DFT results

## CaRe₉Ru₅₀ (P-62m, no. 189)
r²SCAN results
ΔEf: -0.01 eV per atom

## (105) WMoB₂ surface (I4₁md, no. 109)
LDA results
surface energy γ: 3.42 J/m2

## Ti₂RuIr₂Si₂ (I-42d, no. 122)
r²SCAN results
bulk elastic modulus: 233 GPa

## In2SiO5 (Pnnm)
HSE results
net magnetization: 0.00 μB/atom